Simulation summary

r²SCAN gives Cu$_4$GaSn (Cmcm, no. 63) a shear modulus G of 45 GPa and a modulus of elasticity in tension of 121 GPa.

r²SCAN gives Ti$_4$NbN$_4$ (I4/m, no. 87) a shear modulus G of 154 GPa and a modulus of elasticity in tension of 388 GPa.